First-principles data

- LiNb2O5 (P1): r2SCANh formation enthalpy -2.77 eV per atom
- ordered AlSb0.125As0.875 (F-43m): r2SCAN formation enthalpy -0.56 eV per atom
- CsLa2Ti2NbO10 (P4mm): r2SCAN formation enthalpy -3.34 eV per atom
- SrSn3Te4 (Pm): r2SCAN+rVV10 formation enthalpy -0.70 eV per atom
- SiTeS (C2/m): r2SCANh formation enthalpy -0.43 eV per atom
- Li2SO4 (P2_1/c): r2SCAN+rVV10 formation enthalpy -2.03 eV per atom; vs measured: Li2SO4 (A): formation enthalpy = -342.8 kcal/mol (298 K)
- Sc2AlSi (Amm2): r2SCAN formation enthalpy -0.66 eV per atom
- α-LiNH2: r2SCAN+D4 formation enthalpy -0.58 eV per atom; vs measured: formation enthalpy = -0.4651 eV/atom (single crystal, 298 K)
- MgCrO4 (Cmcm): r2SCAN+rVV10 formation enthalpy -2.33 eV per atom; vs measured: MgCrO4 (phase not stated): formation enthalpy = -321.1 kcal/mol (298 K)
- AlN: HSE06 formation enthalpy -1.51 eV per atom; vs measured: formation enthalpy = -318 kJ/mol (hexagonal, 298 K)
- Li2CdSnS4 (I-4): r2SCAN formation enthalpy -1.01 eV per atom
- Pd5AlP (P4/mmm): r2SCAN formation enthalpy -0.68 eV per atom